## LaZrRh (No. 129)
DFT-r2SCAN results
modulus of rigidity (G): 21.4 GPa
Young's modulus: 59.4 GPa
Poisson's coefficient ν: 0.39
density: 7.46 g/cc
bulk modulus B: 87.4 GPa
elastic anisotropy index Aᵁ: 1.0

## PtAsP (P213)
DFT-r2SCAN results
modulus of rigidity (G): 115 GPa
Young's modulus: 282 GPa
Poisson's coefficient ν: 0.23
density: 9.90 g/cc
bulk modulus B: 171 GPa
elastic anisotropy index Aᵁ: 0.34

## Ba<sub>2</sub>CoF<sub>6</sub> (No. 2)
r2SCAN+U results
modulus of rigidity (G): 29.7 GPa
Young's modulus: 78.1 GPa
Poisson's coefficient ν: 0.31
density: 5.46 g/cc
bulk modulus B: 69.9 GPa
elastic anisotropy index Aᵁ: 0.33

## SrCaPb (Pnma)
DFT-r2SCAN results
modulus of rigidity (G): 20.4 GPa
Young's modulus: 50.0 GPa
Poisson's coefficient ν: 0.22
density: 5.19 g/cc
bulk modulus B: 29.9 GPa
elastic anisotropy index Aᵁ: 0.22